{"formula": "rhombohedral Mn2Ni3Ge", "sg": "R-3m", "xc": "DFT-r2SCAN", "width of the hyperbolic frequency range [eV]": 0.00, "⟨ε_2^inter⟩ (800–2500 nm)": 44}